Calculated properties

At the r2SCAN meta-GGA level, MgCuZn3 [Cm, monoclinic] shows an average volume per atom of 14.6 A^3/atom.
According to r2SCAN+rVV10, a (02-21) slab of arsenic pentafluoride [R32, rhombohedral] has a surface energy σ of 0.10 J/m^2.
According to HSE06 hybrid DFT, Fe3Ga5O12 [R3, rhombohedral] has a calculated band gap Eg of 3.42 eV.
According to r2SCAN meta-GGA, Ca3ZrO5 [P-1, triclinic] has a formation energy per atom of -3.34 eV per atom.
At the r2SCAN+rVV10 level, CuFe2GeC2O4F12 [Pmna, orthorhombic] shows a formation energy per atom of -2.16 eV per atom.
At the r2SCAN+U level, MnNbO4 [Cc, monoclinic] shows an average volume per atom of 11.2 A^3/atom.
At the r2SCAN+rVV10 level, Fe4SnSe3S2 [P2_1/m, monoclinic] shows a maximum atomic magnetic moment μ_max of 3.11 Bohr magnetons, a Js of 0.00 T and a magnitude of the spin polarization at the Fermi level of 0.00 %.
At the r2SCAN meta-GGA level, MgTiN2 [R-3m, rhombohedral] shows a B0 of 218 GPa.
At the diffusion Monte Carlo on cohesion (with LDA's fixed nodes, against r2SCAN) level, K3SiTe3 [C2/m, monoclinic] shows a DMC correction to E_coh of 0.11 eV per atom.
According to r2SCAN meta-GGA, Sc3In2N5 [Cmmm] has a crystallographic density Dx of 5.77 g/cc, a decomposition energy (negative if stable) of 145 meV per atom and a cohesive energy Ec of 5.29 eV per atom.
According to r2SCAN meta-GGA, a (121) slab of chrysoberyl (beryllium aluminate) has a surface energy σ of 2.02 J/m^2.
Experiment gives Bi2NiMnO6 (monoclinic double perovskite, C2) a saturation moment per atom of 0.41 μB (ceramic, 5 K, magnetic hysteresis loop). At the r2SCAN+U level, bismuth nickel manganese oxide [C2/c, monoclinic] shows a maximum atomic magnetic moment μ_max of 2.73 Bohr magnetons, a Js of 0.50 T and an energy by which FM order is favored over the best competing order of 13 meV per magnetic atom.
In experiments on GdN (Fm-3m), the density is 9.1 g/cm³ (cubic, 298 K). At the r2SCAN meta-GGA level, GdN [Fm-3m] shows a crystallographic density Dx of 9.24 g/cc, a decomposition energy (negative if stable) of -497 meV per atom, a cohesive energy Ec of 6.18 eV per atom and a DOS at EF of 0.03 per eV per atom.
According to r2SCAN+U, LiLa2FeO6 [R-3, rhombohedral] has a net spin moment of 0.00 μ_B/atom.
According to r2SCAN meta-GGA, AuGe2BO6 [C2, monoclinic] has a net spin moment of 0.00 μ_B/atom.
At the r2SCAN+rVV10 level, PtV2Te3 [P21/m] shows an average volume per atom of 22.4 A^3/atom.
According to r2SCAN meta-GGA, SrNi4B4 [P42/n] has a net spin moment of 0.00 μ_B/atom.
At the r2SCAN meta-GGA level, Re3C [P6_3/mmc, hexagonal] shows a formation energy per atom of -0.03 eV per atom.
At the r2SCAN meta-GGA level, TiFe2As [I4/mmm] shows a B0 of 175 GPa.
According to r2SCAN+rVV10, La2Co2S5 [Pnma, orthorhombic] has a crystallographic density Dx of 5.05 g/cc, a decomposition energy (negative if stable) of 62 meV per atom and a cohesive energy Ec of 5.33 eV per atom.
According to r2SCAN meta-GGA, Li2Ti2VN5 [C2/c, monoclinic] has a formation energy per atom of -1.36 eV per atom.
At the r2SCAN+rVV10 level, Cr2Sn2S5 [Pc, monoclinic] shows an average volume per atom of 20.2 A^3/atom.
According to r2SCAN meta-GGA, Hf6Ge [P2_1/c, monoclinic] has a crystallographic density Dx of 12.84 g/cc, a decomposition energy (negative if stable) of 62 meV per atom, a cohesive energy Ec of 6.25 eV per atom and a DOS at EF of 0.66 per eV per atom.
According to r2SCAN+U, Ni2InAlO5 [P-6m2, hexagonal] has a maximum atomic magnetic moment μ_max of 1.64 Bohr magnetons, a Js of 0.00 T and an energy by which FM order is favored over the best competing order of -5 meV per magnetic atom.
According to r2SCAN+rVV10, Ag2ZnPtS4 [C2/m, monoclinic] has an average volume per atom of 18.4 A^3/atom.
At the r2SCAN+rVV10 level, La2ZnS4 [Pnma, orthorhombic] shows a formation energy per atom of -2.02 eV per atom.
According to r2SCAN meta-GGA, SrNiF6 [R-3] has a B0 of 56 GPa.
At the HSE06 hybrid DFT level, La2Tc3O9 [Pmma, orthorhombic] shows an average volume per atom of 12.9 A^3/atom.
At the r2SCAN meta-GGA level, Y4CoSi2 [P-3, trigonal] shows a net spin moment of 0.18 μ_B/atom.
According to r2SCAN+U, a (0001) slab of NaFe4In2SbO12 [R3, rhombohedral] has a surface energy σ of 1.21 J/m^2.
At the r2SCAN meta-GGA level, Sr2FeAuS4 [Cmc2_1, orthorhombic] shows a net spin moment of 0.00 μ_B/atom.
According to r2SCANh, MgBeSe2 [Pna2_1, orthorhombic] has an average volume per atom of 21.3 A^3/atom.